Computed values

r²SCAN gives Pd6PbSb [C2/m] (P4/mmm order) a density of states within about 0.4 eV of the Fermi energy of 0.420 states/eV per atom.
LAK gives CoPt$_2$Ni$_3$Si$_6$ [P4mm] (+1% strain applied along the [110] axis) a density of states within about 0.4 eV of the Fermi energy of 0.230 states/eV per atom.
HISS gives MgPd$_2$ [Pnma] a density of states within about 0.4 eV of the Fermi energy of 0.162 states/eV per atom.
GGA-PBEsol gives W2Fe6SiGe3 [I4mm] (+1.2% biaxial strain in the (001) plane) a density of states within about 0.4 eV of the Fermi energy of 0.666 states/eV per atom, an E(ε) − E(0) of 4.334 meV per atom and an avg. in-plane stress (+ = tension) of 4.909 GPa.
GGA-PBEsol gives SrCaCo$_4$Al$_4$N$_8$ [P1] a density of states within about 0.4 eV of the Fermi energy of 0.501 states/eV per atom, a spin polarisation in the vicinity of the Fermi level of -13.41 % and a maximum site-projected spin moment of 0.684 μ_B.
LDA gives Ge$_8$SiC$_7$ [P3m1] (at 2 GPa) a density of states within about 0.4 eV of the Fermi energy of 0.244 states/eV per atom.
GGA-PBEsol predicts that Sc$_6$Co$_3$AsP$_2$ [C2] (at 10 GPa) has a density of states within about 0.4 eV of the Fermi energy of 0.653 states/eV per atom.
HSE predicts that Ca$_4$ZnCu$_5$In$_2$ [Amm2] has a density of states within about 0.4 eV of the Fermi energy of 0.353 states/eV per atom.
r²SCAN predicts that V2Mo2O7 [C2/m] has a density of states within about 0.4 eV of the Fermi energy of 0.282 states/eV per atom, a spin polarisation in the vicinity of the Fermi level of 67.12 % and a maximum site-projected spin moment of 1.884 μ_B.
GGA-PBEsol gives Zr$_8$Ir$_5$RhCo$_2$ [Cm] a density of states within about 0.4 eV of the Fermi energy of 0.661 states/eV per atom.
r²SCAN gives Nb$_2$Pt$_2$GeSi [Pmc2$_1$] a density of states within about 0.4 eV of the Fermi energy of 0.529 states/eV per atom.
HSE predicts that ordered Hg$_2$Se$_{0.5}$S$_{0.5}$ [R$\bar{3}$m] has a density of states within about 0.4 eV of the Fermi energy of 0.227 states/eV per atom.